First-principles data

Sr2Ir3O8 in No. 166 was studied in r²SCAN, where its density equals 7.99 g/cm³, its energy above competing phases equals 46 meV/atom, its cohesive energy equals 5.26 eV/atom and its states at Fermi level equals 0.38 per eV per atom. Within r²SCAN, Cr3GaN in No. 115 is found to have a density of 6.35 g/cm³, an energy above competing phases of 41 meV/atom, a cohesive energy of 3.97 eV/atom and a states at Fermi level of 0.48 per eV per atom. Within r²SCAN, Hf5Ga2C3 in No. 166 is found to have a density of 11.45 g/cm³, an energy above competing phases of 9 meV/atom, a cohesive energy of 6.94 eV/atom and a states at Fermi level of 0.23 per eV per atom. Within r²SCAN, Zr3NiO in Cmcm is found to have a density of 7.22 g/cm³, an energy above competing phases of -25 meV/atom, a cohesive energy of 6.30 eV/atom and a states at Fermi level of 0.63 per eV per atom. rhodium germanide in No. 62 was studied in GGA-PBEsol, where its density equals 9.83 g/cm³, its energy above competing phases equals -61 meV/atom and its states at Fermi level equals 0.51 per eV per atom. Experiment gives it a density of 9.7 g/cm³ (orthorhombic). layered perovskite K2SrTa2O7 was studied in r²SCAN, where its density equals 6.16 g/cm³, its energy above competing phases equals -44 meV/atom and its cohesive energy equals 6.28 eV/atom. FeIr in No. 221 was studied in r²SCAN, where its density equals 15.41 g/cm³, its energy above competing phases equals -56 meV/atom, its cohesive energy equals 6.09 eV/atom and its states at Fermi level equals 0.24 per eV per atom. CaZnF4 in No. 36 was studied in r²SCAN, where its density equals 3.92 g/cm³, its energy above competing phases equals 64 meV/atom and its cohesive energy equals 4.53 eV/atom. (HPOCl3)(AsF6) in No. 62 was studied in r²SCAN+rVV10, where its density equals 2.68 g/cm³, its energy above competing phases equals 80 meV/atom and its cohesive energy equals 3.47 eV/atom. Within r²SCAN, ZrNi4P2 in No. 136 is found to have a density of 7.64 g/cm³, an energy above competing phases of -20 meV/atom, a cohesive energy of 5.29 eV/atom and a states at Fermi level of 0.82 per eV per atom. Within r²SCAN, KPF6 in Fm-3m is found to have a density of 1.99 g/cm³, an energy above competing phases of 32 meV/atom and a cohesive energy of 4.18 eV/atom. As measured, KPF6 (phase not stated) has a density of 2.55 g/cm³ (298 K). RbNaPbO3 in No. 15 was studied in r²SCAN+rVV10, where its density equals 5.95 g/cm³, its energy above competing phases equals 36 meV/atom and its cohesive energy equals 3.68 eV/atom.